La$_{2}$Ru$_{4}$ZnSn$_{3}$ (space group P$\bar{4}$m2), on the lattice of La2Ru4ZnGe3
functional: MS1
electronic density of states near the Fermi level (within about 0.2 eV): 0.437 states/eV per atom

ScNiPdIn (space group F$\bar{4}$3m)
functional: DFT-PBEsol
electronic density of states near the Fermi level (within about 0.2 eV): 0.558 states/eV per atom
mean carrier speed at the Fermi energy: 5.526 10⁵ m/s
G$_{Hill}$: 46.42 GPa
Young's modulus (Voigt–Reuss–Hill average): 125.0 GPa
ν$_{H}$: 0.346
longitudinal acoustic velocity (polycrystalline average): 4.835 km s⁻¹

Nb$_{2}$Pd (space group Fmmm), -1% biaxial strain in the (100) plane
functional: DFT-PBEsol
electronic density of states near the Fermi level (within about 0.2 eV): 0.691 states/eV per atom
mean carrier speed at the Fermi energy: 5.063 10⁵ m/s
elastic strain energy: 1.584 meV atom⁻¹
avg. in-plane stress (+ = tension): -1.494 GPa

Ge$_{5}$Sn (space group I$\bar{4}$m2)
functional: DFT-PBEsol
electronic density of states near the Fermi level (within about 0.2 eV): 0.049 states/eV per atom

RhB$_{2}$ (space group Pmmn)
functional: r2SCAN+D3(BJ)+SOC
electronic density of states near the Fermi level (within about 0.2 eV): 0.446 states/eV per atom

cubic BaOsO$_{3}$, at 4 GPa
functional: r2SCAN+SOC
electronic density of states near the Fermi level (within about 0.2 eV): 0.624 states/eV per atom

Zr2As (space group P4/nmm)
functional: DFT-r2SCAN
electronic density of states near the Fermi level (within about 0.2 eV): 0.552 states/eV per atom

SrLa$_{2}$Zn$_{3}$ (space group P4/mmm), on the lattice of CaLa2Zn3
functional: DFT-HSE06
electronic density of states near the Fermi level (within about 0.2 eV): 0.552 states/eV per atom

Sn7C (space group Pmm2)
functional: DFT (LDA)
electronic density of states near the Fermi level (within about 0.2 eV): 0.210 states/eV per atom

AgSnSb2 (space group Cmmm)
functional: DFT (LDA)
remark: doubtful
electronic density of states near the Fermi level (within about 0.2 eV): 0.486 states/eV per atom

Nb$_{5}$Ir (space group Cmmm)
functional: WC
electronic density of states near the Fermi level (within about 0.2 eV): 0.743 states/eV per atom

MgTaSb (space group P4/nmm)
functional: rev-vdW-DF2
electronic density of states near the Fermi level (within about 0.2 eV): 0.753 states/eV per atom

VPd2Ni (space group P4/mmm), on the lattice of VPd2Au
functional: DFT-r2SCAN
remark: doubtful
electronic density of states near the Fermi level (within about 0.2 eV): 0.815 states/eV per atom
mean carrier speed at the Fermi energy: 3.611 10⁵ m/s
spin polarization P close to the Fermi level: -2.86 %

PbSi$_{3}$C$_{6}$ (space group Cm), at 10 GPa
functional: GFN1-xTB (tight binding)
electronic density of states near the Fermi level (within about 0.2 eV): 0.217 states/eV per atom

rock salt zirconium(IV) carbide (space group Fm$\bar{3}$m), -2% uniaxial strain along [111]
functional: DFT-PBEsol
electronic density of states near the Fermi level (within about 0.2 eV): 0.152 states/eV per atom
mean carrier speed at the Fermi energy: 5.369 10⁵ m/s
elastic strain energy: 6.182 meV atom⁻¹
σ (uniaxial, tension positive): -7.751 GPa

Sn$_{2}$TaSe$_{4}$Te$_{2}$ (space group P3m1)
functional: rVV10
electronic density of states near the Fermi level (within about 0.2 eV): 0.481 states/eV per atom
G$_{Hill}$: 14.71 GPa
Young's modulus (Voigt–Reuss–Hill average): 38.57 GPa
elastic tensor component C$_{11}$: 80.60 GPa
elastic tensor component C$_{12}$: 27.08 GPa
elastic tensor component C$_{13}$: 18.32 GPa

Sc$_{3}$N$_{2}$ (space group P$\bar{3}$m1), +1.5% biaxial strain in the (0001) plane
functional: WC
electronic density of states near the Fermi level (within about 0.2 eV): 0.325 states/eV per atom

YRuZnSi$_{2}$ (space group I$\bar{4}$m2)
functional: DFT-HSE06
electronic density of states near the Fermi level (within about 0.2 eV): 0.536 states/eV per atom

Sc$_{2}$ZrZn (space group P4/mmm)
functional: MS-B86bl
remark: doubtful: the average over energy may be far from the value at the Fermi level itself, and can even change the other way
electronic density of states near the Fermi level (within about 0.2 eV): 0.997 states/eV per atom

Hf$_{2}$Ru (space group I4/mmm), on the lattice of Ti2Ru
functional: DFT-HSE06
electronic density of states near the Fermi level (within about 0.2 eV): 0.599 states/eV per atom
mean carrier speed at the Fermi energy: 5.519 10⁵ m/s

Ta2NbV3C3 (space group P3m1)
functional: DFT-HSE06
remark: doubtful: the average over energy may be far from the value at the Fermi level itself, and can even change the other way
electronic density of states near the Fermi level (within about 0.2 eV): 0.262 states/eV per atom

TaMoGe2Si2 (space group Amm2)
functional: DFT (LDA)
electronic density of states near the Fermi level (within about 0.2 eV): 0.286 states/eV per atom

β-molybdenum diboride
functional: LDA (VWN)
electronic density of states near the Fermi level (within about 0.2 eV): 0.314 states/eV per atom

Ta$_{2}$Nb$_{2}$C$_{3}$ (space group R3m)
functional: DFT-HSE06
electronic density of states near the Fermi level (within about 0.2 eV): 0.158 states/eV per atom

HfSn$_{2}$Te$_{6}$ (space group R$\bar{3}$), at 2 GPa
functional: MN15-L
electronic density of states near the Fermi level (within about 0.2 eV): 0.547 states/eV per atom

LuIr (space group P6$_{3}$/mmc), +2.4% uniaxial strain along [0001]
functional: DFT-r2SCAN
electronic density of states near the Fermi level (within about 0.2 eV): 0.879 states/eV per atom
mean carrier speed at the Fermi energy: 3.307 10⁵ m/s
elastic strain energy: 2.279 meV atom⁻¹
σ (uniaxial, tension positive): 1.526 GPa

ScAgPtZn (space group F$\bar{4}$3m)
functional: DFT (LDA)
electronic density of states near the Fermi level (within about 0.2 eV): 0.479 states/eV per atom
mean carrier speed at the Fermi energy: 6.559 10⁵ m/s

Zr$_{2}$SnN (space group P6$_{3}$/mmc)
functional: r2SCAN+SOC
electronic density of states near the Fermi level (within about 0.2 eV): 0.422 states/eV per atom

Co$_{2}$HfGa (space group P4/mmm), +3% biaxial strain in the (001) plane
functional: DFT-HSE06
electronic density of states near the Fermi level (within about 0.2 eV): 0.211 states/eV per atom
spin polarization P close to the Fermi level: 65.01 %
maximum local spin moment: 1.074 μ_B
avg. in-plane stress (+ = tension): -5.315 GPa

TiNb$_{5}$Sb$_{2}$ (space group P$\bar{4}$m2)
functional: SG4
electronic density of states near the Fermi level (within about 0.2 eV): 0.970 states/eV per atom

Ti$_{4}$PAsBiSb (space group P2/m)
functional: SOGGA
electronic density of states near the Fermi level (within about 0.2 eV): 0.641 states/eV per atom

distrontium copper trioxide (space group Immm), +2% uniaxial strain along [001]
functional: HISS
electronic density of states near the Fermi level (within about 0.2 eV): 0.086 states/eV per atom
elastic strain energy: 2.933 meV atom⁻¹
σ (uniaxial, tension positive): 3.228 GPa